With RPBE on r²SCAN geometries, we obtain for the recoil ejection of F from the surface of F/W(110) at a coverage of 1.2 atoms/nm² (topmost F, bonded to 2 W atoms of the slab, initial velocity along the outward normal, 0.85 nm² supercell, T = 0 K) (remark: the same calculation in r2SCAN missed its lab check on differences between elements' cohesive energies) a rigid dissociation energy for loss of neutral F (no atoms relaxed) of 4.71 eV. Calculations on the recoil ejection of SiF3 from the surface of Si0.5Ge0.5(100)-(2×1), with one H on each dimer atom, then modified (H replaced by F: 4.9 per nm²) (T = 0 K, supercell area 1.22 nm², outward normal recoil of the whole SiF3 species, with its Si atom 0.89 Å deeper than the topmost atom and 1 Si–Ge bond to the surface) with HSE06 on r²SCAN geometries (remark: not checked against measurements) yield an energy cost of removing a neutral SiF3 group with both fragment and surface held rigid of 2.88 eV. With r²SCAN+rVV10 on r²SCAN geometries, we obtain for the recoil ejection of CuF from the surface of F/Cu(111) at a coverage of 4.6 atoms/nm² (kick along the outward normal to the group CuF as a whole with ligands that it shared with its neighbours, which has 9 Cu-Cu and 2 F-Cu bonds to the surface and whose Cu lies 1.45 Å below the highest atom, 0.66 nm² cell at 0 K) (remark: the same calculation in r2SCAN missed its lab check on differences between elements' cohesive energies) an energy cost of removing a neutral CuF group with both fragment and surface held rigid of 5.56 eV. With r2SCAN, we obtain for the recoil ejection of F from the surface of amorphous HfO2 with 6.7 OH per nm², then modified (OH replaced by F: 0.8 per nm²) (1.19 nm² slab at 0 K, outermost F launched along the outward normal, 1 bond to substrate Hf) (remark: not checked against measurements; a learned potential made the glass) a rigid dissociation energy for loss of neutral F (no atoms relaxed) of 7.41 eV. Calculations on the recoil ejection of H from the surface of Si(111), with one H on each top Si atom, then modified (added HF: 2.6 per nm²) (kick along the outward normal to the H atom, which has 1 H-Si bond to the surface and lies 1.44 Å below the highest atom, 1.15 nm² cell at 0 K) with RPBE on r²SCAN geometries (remark: the same calculation in r2SCAN missed its lab check on differences between elements' cohesive energies) yield a rigid dissociation energy for loss of neutral H (no atoms relaxed) of 3.48 eV. Calculations on the recoil ejection of CH3 from the surface of α-cristobalite SiO2(101) with 4.9 OCH3 per nm² (T = 0 K, supercell area 1.63 nm², outward normal recoil of the whole CH3 species, with its C atom 1.02 Å deeper than the topmost atom and 1 C–O bond to the surface) with PBEsol on r²SCAN geometries (remark: not checked against measurements) yield an energy cost of removing a neutral CH3 group with both fragment and surface held rigid of 5.14 eV. Calculations on the recoil ejection of O from the surface of initially bare TiN(100), then modified (added O: 5.6 per nm²) (kick along the outward normal to the O atom, which has 2 O-Ti bonds to the surface and is outermost, 0.71 nm² cell at 0 K) with PBEsol on r²SCAN geometries (remark: not checked against measurements) yield a rigid dissociation energy for loss of neutral O (no atoms relaxed) of 9.07 eV. With r2SCAN, we obtain for the recoil ejection of Al from the surface of clean (110) surface of RuAl (kick along the outward normal to the Al atom, which has 6 Al-Ru and 4 Al-Al bonds to the surface and lies 0.01 Å below the highest atom, 1.00 nm² cell at 0 K) (remark: not checked against measurements; r2SCAN probably overstates the slab's magnetism) a rigid dissociation energy for loss of neutral Al (no atoms relaxed) of 7.14 eV. Calculations on the recoil ejection of As from the surface of clean (110) surface of In0.5Ga0.5As (kick along the outward normal to the As atom, which has 2 As-In and 1 As-Ga bonds to the surface and is outermost, 1.46 nm² cell at 0 K) with r2SCAN (remark: not checked against measurements) yield a rigid dissociation energy for loss of neutral As (no atoms relaxed) of 5.22 eV. Calculations on the recoil ejection of N from the surface of rearranged form of bare β-Si3N4(0001) (N atom 0.46 Å below the topmost atom, with 3 N-Si bonds to the surface, recoil along the outward surface normal, 1.50 nm² cell, 0 K) with r2SCAN (remark: not checked against measurements) yield a rigid dissociation energy for loss of neutral N (no atoms relaxed) of 9.33 eV. With r2SCAN, we obtain for the recoil ejection of Al from the surface of bare Al(100) (kick 25° from the outward normal at a random open azimuth to the Al atom, which has 8 Al-Al bonds to the surface and is outermost, 1.27 nm² cell at 0 K) (remark: this method missed its lab check on differences between elements' cohesive energies) a rigid dissociation energy for loss of neutral Al (no atoms relaxed) of 4.20 eV. Calculations on the recoil ejection of OH from the surface of hydroxylated monoclinic ZrO2(-111), with 4.5 bridging OH per nm² (kick along the outward normal to the group OH as a whole, which has 2 O-Zr bonds to the surface and whose O lies 0.39 Å below the highest atom, 1.33 nm² cell at 0 K) with r²SCAN+rVV10 on r²SCAN geometries (remark: not checked against measurements) yield an energy cost of removing a neutral OH group with both fragment and surface held rigid of 5.74 eV. Calculations on the recoil ejection of S from the surface of monolayer of WS2 (kick 25° from the outward normal at a random open azimuth to the S atom, which has 3 S-W bonds to the surface and is outermost, 1.39 nm² cell at 0 K) with PBEsol on r²SCAN geometries (remark: not checked against measurements) yield a rigid dissociation energy for loss of neutral S (no atoms relaxed) of 6.84 eV. With r²SCAN+rVV10 on r²SCAN geometries, we obtain for the recoil ejection of SO from the surface of monolayer of MoS2, then modified (added O: 0.7 per nm²) (SO recoiling as a unit along the outward normal, bound to the surface by 3 S–Mo bonds, its S initially 1.47 Å below the uppermost atom, 1.40 nm² supercell at 0 K) (remark: not checked against measurements) an energy cost of removing a neutral SO group with both fragment and surface held rigid of 3.91 eV. With r²SCAN+rVV10 on r²SCAN geometries, we obtain for the recoil ejection of As from the surface of clean (110) surface of GaAs (topmost As, bonded to 3 Ga atoms of the slab, initial velocity along the outward normal, 1.35 nm² supercell, T = 0 K) (remark: not checked against measurements) a rigid dissociation energy for loss of neutral As (no atoms relaxed) of 5.92 eV. Calculations on the recoil ejection of Cl from the surface of Ge(100)-(2×1) surface with all dimers doubly occupied by Cl (one per dimer atom) (1.28 nm² slab at 0 K, outermost Cl launched along the outward normal, 1 bond to substrate Ge) with HSE06 on r²SCAN geometries (remark: the same calculation in r2SCAN missed its lab check on differences between elements' cohesive energies) yield a rigid dissociation energy for loss of neutral Cl (no atoms relaxed) of 3.50 eV.